Compound; Space group; System; Method; Shear elastic modulus [GPa]; Tensile modulus [GPa]
tetragonal V₂OsB₂; P4/mbm; -; PBE; 195; 480
tetragonal EuIr₂Si₂; I4/mmm; -; PBE; 97; 236
trigonal KAl(SO₄)₂; P3̄; -; r2SCAN+rVV10; 36; 81
ZnSiO₃ ilmenite; -; -; r2SCAN; 76.9; 206
tetragonal BaReN₂; P4/mmm; -; r2SCAN; 87.4; 218
tetragonal Nb₃Ga₂; P4/mbm; ISPIN = 1; PBE; 98; 246
Y3Ni2PtAl3; P-62m; -; r2SCAN; 31; 85
hexagonal YbMg₂B₆; P6/mmm; -; r2SCAN; 119.1; 282
TmPt2Si2; P4/nmm; -; PBE; 26.3; 75
trigonal CaVSbO₆; P3; -; r2SCAN; 50; 130
hexagonal TmAuIn; P6̄2m; -; r2SCAN; 46; 118
tetragonal LaAlSi; I4₁md; -; r2SCAN; 60; 144
SrGeO3; Pm-3m; -; r2SCAN; 136; 331
rhombohedral Ni₄CuAl₃; R3̄m; -; r2SCAN; 53.6; 146
rhombohedral Li₄BeZnGe₂; R3m; -; r2SCAN; 51.8; 120
Mg4VO5; I4/m; -; r2SCAN+U; 129; 309